Simulation summary

## Al₃PtHf₂ (space group P6₃/mmc)
DFT-r2SCAN results
largest spin moment within a sphere: 0.20 μB

## Zr₄C₂P (space group Cmcm)
DFT-r2SCAN results
elastic constant (C11): 344 GPa
elastic constant (C12): 102 GPa
elastic constant (C13): 98.1 GPa
elastic constant (C22): 283 GPa
elastic constant (C23): 134 GPa
elastic constant (C33): 289 GPa

## AuNb₃ (space group P4/mmm)
DFT-r2SCAN results
absorption of a small sphere in water (400 to 700 nm): 12 μm²/μm³
absorption of a small sphere in water (700 to 1350 nm): 3.7 μm²/μm³

## PdCa₂Ge₃ (space group P6/mmm)
DFT-r2SCAN results
states at the Fermi level: 0.21 per eV per atom

## ZnV₃ (space group Cmmm)
DFT-r2SCAN results
states at the Fermi level: 0.89 per eV per atom

## NbTa₂C₂ (space group C2/c)
DFT-r2SCAN results
states at Fermi level with spin-orbit coupling: 0.34 per eV per atom
cohesive energy with spin-orbit coupling: 7.98 eV/atom

## C₂₈H₂₄N₂S₂ (space group P1̄)
r²SCAN+rVV10 results
energy above hull: 201 meV/atom
cohesive energy: 5.10 eV/atom
density: 1.36 g/cm³

## Al₂EuCeO₆ (space group Imm2)
DFT-r2SCAN results
magnetic moment: 0.6 μB/atom

## CoCr2Se4 (space group Fd-3m)
DFT-r2SCAN results
electron effective mass: 2.00 m_e

## Pt₂PdMg₃Sc₃ (space group P6̄2m)
DFT-r2SCAN results
states at the Fermi level per eV per atom of its element (Sc 3d): 1.59
states at the Fermi level per eV per atom of its element (Pd 4d): 0.13
states at the Fermi level per eV per atom of its element (Pt 5d): 0.17

## Ga₄PtSc₅ (space group P4/mmm)
DFT-r2SCAN results
states at Fermi level with spin-orbit coupling: 0.35 per eV per atom

## Cu₂Y₂B₂CN (space group P4mm)
DFT-r2SCAN results
states at the Fermi level: 0.22 per eV per atom

## VTa₃Se₈ (space group R3̄m)
r²SCAN+rVV10 results
field gradient Vzz (Ta): -17.1 ×10²¹ V/m²
field gradient's asymmetry (Ta): 0.18
quadrupole coupling size (Ta): 1309 MHz
highest NQR line (Ta): 280 MHz
field gradient Vzz (V): -3.35 ×10²¹ V/m²
field gradient's asymmetry (V): 0.10

## FeMnCaC₂ (space group I4̄m2)
DFT-r2SCAN results
magnetisation: 0.53 T
spin polarisation at Fermi level: -45 %

## Zn₃Ni₂Hf (space group P6/mmm)
DFT-r2SCAN results
resistivity times mean free path along worst axis: 12.4 ×10⁻¹⁶ Ω m²

## BiCaRbBr₆ (space group P312)
r²SCAN+rVV10 results
bulk modulus: 14 GPa